Calculated properties

## HgSbAs (P3m1, No. 156)
SevenNet-0 (machine-learned potential) results
remark: doubtful: it includes the strain energy of another functional's geometry
E_f: 0.07 eV/atom

## C3H5AuClN (P21/m, No. 11), at 0.5 GPa
r²SCANh results
calculated min. direct gap: 4.541 eV

## Si8C2SnGe5 (Fmm2, No. 42)
r²SCAN results
average volume per atom: 18.7 Å³/atom

## MnFe3PtNi3 (P-4m2)
PET-OMat-S (machine-learned potential) results
bulk modulus: 228 GPa